Calculated properties

collision-limit rate theory on PBE0-D3(BJ)//ωB97X-D3(BJ) (ωB97X-V for some structures) run on the gas-phase protolysis MoCl5 + CH3C(O)OH → Mo(CH3C(O)O)Cl4 + HCl (remark: the same calculation in ωB97M-V missed its lab check on rates; no saddle was found, and the real rate may be far lower) finished: upper bound on log10 k_HPL at 100 °C (k in cm³/molecule/s) = -9.6, upper bound on log10 k_HPL at 200 °C (k in cm³/molecule/s) = -9.8, upper bound on log10 k_HPL at 300 °C (k in cm³/molecule/s) = -9.9, upper bound on log10 k_HPL at 400 °C (k in cm³/molecule/s) = -10.1
collision-limit rate theory on CCSD(T)//ωB97X-D3(BJ) run on MoO2Br2 + GeH3 → MoO2Br + GeH3Br (abstraction, gas phase) (remark: not checked against measurements; no saddle was found, and the real rate may be far lower) finished: upper bound on log10 k_HPL at 100 °C (k in cm³/molecule/s) = -9.6, upper bound on log10 k_HPL at 200 °C (k in cm³/molecule/s) = -9.5, upper bound on log10 k_HPL at 300 °C (k in cm³/molecule/s) = -9.5, upper bound on log10 k_HPL at 400 °C (k in cm³/molecule/s) = -9.5